| Crystal | Symmetry | Case | Method | Remark | Result |
|---|---|---|---|---|---|
| Ruddlesden-Popper-type Sr4Ti3O10 | - | (001) film at 0% biaxial strain, space group Cmce, the ideal Ruddlesden-Popper cell's axes a ≤ b | PBEsol | not checked against measurements | unit-cell edge length a 3.887 Å; b 3.887 Å; unit-cell dimension c 28.018 Å; V_f.u. 211.61 Å³; average bond angle at anions shared by neighboring octahedra 176.5 ° |
| beta-TiCl3 | - | - | r2SCAN+rVV10//rev-vdW-DF2 | has imaginary modes; open d shells are described poorly without a U; only collinear orders in a small cell were searched | net magnetisation per formula unit 0.00 μ_B; maximum on-site magnetic moment 0.55 μ_B |
| surface reaction cyclo[CCCH2CHCCCH2CH](a) → CCH2CHCCCH2CHC(a) on the Ir(111) facet | - | - | r2SCAN+rVV10//rev-vdW-DF2 | the same calculation in rev-vdW-DF2 missed its lab check | E_a from the adsorbed reactant 1.25 eV |
| amorphous InGaZnO4 | - | Ga atom (neighbours O at 1.82, 1.85, 1.87 and 1.91 Å; nearest metal Ga at 3.04 Å; 4.22 Å from the defect) at an O vacancy (charge +1; the missing O was bonded to 1 In and 2 Ga; nearest metals Ga at 2.2 Å, In at 2.3 Å, Ga at 2.9 Å, In at 2.9 Å and Zn at 3.6 Å) | HSE06 on r2SCAN geometries | a learned potential made the glass; this form is never the stable one in HSE06 | s-projected atomic spin population (PAW sphere) 0.003 electrons; atomic p spin population (PAW sphere) 0.003 electrons; d contribution to the atomic spin moment inside the PAW sphere 0.001 electrons |
| clean W(110) | - | reaction MoF6 → MoF5* + F* at a full inhibitor layer of trimethoxy(propyl)silane (bound by Si(nPr)(OMe)3 → SiC5H13O2* + CH2O* + ½ H2; 2.0 per nm²), 1.48 nm² cell | optB88-vdW//r2SCAN+rVV10 | not checked against measurements; from a constrained structure, not a true saddle; the inhibitors move aside, over an unknown barrier | transition-state energy relative to the separated reactants -2.42 eV; ΔE_TS = E_TS(with inhibitor) − E_TS(without inhibitor), best site on each surface 0.29 eV |
| monolayer MoSe2 with an adsorbed Ni_2 cluster | - | lowest heaped or upright form | r2SCAN+rVV10 | - | minimum Ni-Ni interatomic distance in the cluster 2.17 Å; shortest interatomic distance to Se in the surface 2.27 Å; total Bader charge of the cluster 0.17 e; μ_spin(cluster), Hirshfeld 2.0 μ_B; metal–support adhesion energy of the whole cluster, with the free cluster held in its adsorbed shape (positive if bound) 2.56 eV |
| La-doped tetragonal (P42/nmc) Hf0.5Zr0.5O2 with La on 6.25% of cation sites and compensating vacancies on 1.56% of O sites | - | clamped to the polar phase's (001) plane at -2% biaxial strain, in its own lowest orientation, one quasi-random Hf15Zr15La2O63 cell | LDA | not checked against measurements | shortest axis of the pseudocubic unit cell 4.922 Å; intermediate pseudocubic lattice constant 5.101 Å; largest pseudocubic lattice parameter 5.121 Å |
| aqueous oxidation of the Si-Si bond of SiH2(SiH3)-SiH3 (a cluster model of silicon) by H2O2 with H3O⁺ | - | 3 further explicit waters, etchant at 1 mol/L, its parts already together, one-step oxidation | ωB97M-V/SMD//B3LYP-D4 | this method missed its lab check; probably too high, as this functional overestimates saddles with a long O-O bond | gas-phase electronic energy component of the Gibbs free energy of activation at 25 °C 56.8 kJ mol⁻¹; implicit-solvent correction to the activation free energy at 25 °C 40.5 kJ mol⁻¹; zero-point vibrational energy (ZPVE) contribution to the Gibbs energy of activation at 25 °C -4.1 kJ mol⁻¹; thermal enthalpy contribution to the Gibbs free energy of activation at 25 °C 2.2 kJ mol⁻¹; entropy term (-TΔS) of the free energy barrier at 25 °C 44.8 kJ mol⁻¹ |
| monoclinic (P21/c) HfO2 with Y on 6.25% of the cation sites, Sc on 6.25% of the cation sites and compensating vacancies on 3.12% of the O sites | - | stress-free, one quasi-random Hf28Y2Sc2O62 cell | r²SCAN | not checked against measurements | mean high-frequency relative permittivity 4.44 |
| gas-phase dissociation Ni(EtCp)⁺ → Ni⁺ + EtCp | - | - | ωB97M-V//ωB97X-D3(BJ) | not checked against measurements; unsure, as CCSD(T) disagrees; a ground state's spin is unsure | energy change on dissociation at 0 K 3.64 eV |
| Ni | Fm-3m | foreign Cd atom on the (111) crystal face, unreconstructed, with the B step (close-packed, with a triangular microfacet), on the vicinal (332) surface with terraces 11.3 Å wide, one Cd per 7.3 Å of step, with Cd in place of a top-layer Ni atom in the terrace's middle | PBEsol | - | Δz above the unrelaxed top layer of the terrace 0.70 Å; d_min(Cd-Ni) 2.59 Å |
| gaseous hydrogen cyanide (HCN) | - | N atom (bonded to C), isolated molecule | r2SCAN+rVV10 | - | bond length d(N-C) 1.15 Å |